short-circuited W(110)/Pca2_1-Hf0.5Zr0.5O2(001)/W(110) heterostructure, 8 cation planes thick, ordered alloy, bcc W strained to fit the film, abrupt single-domain model, polarization counted from cubic fluorite, polarized from bottom to top, with one added H atom between cation planes 1 and 2 from the bottom, one per 79 Å², neutral cell; RPBE on r2SCAN+rVV10 geometries (remark: not checked against measurements); raw formation energy of an added H atom with respect to H2 at 0 K 1.23 eV